Calculated properties

Ba6AlGaO10 (I-42m); HISS; computed Eg: 0.0 eV
orthorhombic NbVO5 (Pmn21, #31), +0.8% biaxial strain in the (001) plane; vdW-DF3-opt1; computed Eg: 1.7 eV
In4Ga2As3Sb3 (P3m1), +1% uniaxial strain along [1-100]; LAK; computed Eg: 0.0 eV
γ-InSe (R3m, #160); r2SCAN+rVV10; computed Eg: 0.8 eV; vs observed: band gap = 1.25 eV (γ, single crystal, 298 K, PL peak energy, exfoliated multilayer flake about 20 nm thick, photoluminescence)
tetragonal Ba5In (P4/mmm, #123), -2.4% biaxial strain in the (100) plane; r2SCAN meta-GGA; computed Eg: 0.0 eV
trigonal InGa3P3Sb (P3m1, #156), +1.6% biaxial strain in the (11-20) plane, other dimensions held; r2SCAN+D3(BJ)-ATM+SOC; computed Eg: 0.0 eV
rhombohedral Hg2Zn3SeTe4 (R3m, #160); r2SCAN+rVV10 (remark: doubtful: the gap is so narrow that the bands may be crossed or inverted); computed Eg: 0.0 eV
monoclinic Sr2Ga2Al2TeS7 (Cm, #8), +1.2% uniaxial strain along [100]; r2SCAN0; computed Eg: 4.7 eV